[DFT-r2SCAN] silicon vacancy near the interface of SiO2 with the two polar faces of 4H-SiC in model 3, 5.8 Å into 4H-SiC from interface 1 (Si face, (0001), 4H-SiC/SiO2), site bonded to 4 C (remark: one site in one model; shallow levels aren't counted; the defect moves or rebonds away from this site; includes a wider rearrangement of the stack): stable charge state at the VBM of 4H-SiC = 2 e, defect charge state with the Fermi level at the conduction band edge of 4H-SiC = -3 e